Computed values

r2SCAN meta-GGA gives N on O's site next to interstitial F in α-quartz SiO2 (P3221) (charge 0) a Bader charge of Si (one atom 3.2 Å from the defect's centre) of 3.23 e, a Bader charge of Si (one atom 3.7 Å from the defect's centre) of 3.23 e and a Bader charge of O (one atom 4.9 Å from the defect's centre) of -1.61 e.

r2SCAN on r2SCAN+rVV10 geometries predicts that a surface Si atom (bonded to 3 Si, and to S of the adsorbate; 0.5 Å below the adsorbate-free surface's top heavy atom) beside intact adsorbed H2S on pristine p(2×2)-reconstructed Si(100) with buckled dimers (areal coverage of 0.85 per square nanometer) (remark: at best metastable, as a reacted form is lower) has a Bader charge of Si (ground state) of 0.04 e and a Bader charge of Si (with the core hole, counting its charge) of -0.80 e.

r2SCAN meta-GGA gives the V(C)-V(C) associate in 4H-CSi (P6_3mc, No. 186) (4H polytype, 0 charge state, C site with 4 Si neighbors at 1.89 Å) (remark: the vacancy's electrons may be shared out unevenly) a Bader charge of Si (one atom 1.1 Å from the defect's centre) of 1.19 e, a Bader charge of Si (mean over 2 atoms 2.4 Å from the defect's centre) of 1.81 e, a Bader charge of Si (one atom 2.5 Å from the defect's centre, the lower in value of 2 sorts there) of 2.15 e, a Bader charge of Si (one atom 2.5 Å from the defect's centre, the higher in value of 2 sorts there) of 2.21 e, a Bader charge of C (mean over 2 atoms 2.6 Å from the defect's centre) of -2.57 e and a Bader charge of C (one atom 2.7 Å from the defect's centre) of -2.71 e.

r2SCAN meta-GGA predicts that V(N) in beta-N4Si3 (charge -3, on the N site with 3 Si at 1.73 to 1.74 Å, atom: Si with 3 N at 1.82 to 1.97 Å and 2 Si at 2.44 Å, 1.3 Å from the defect) (remark: the vacancy's electrons may be shared out unevenly) has a Bader charge of Si (ground state) of 1.58 e and a change in the Bader charge of Si (from the perfect crystal) of -1.50 e.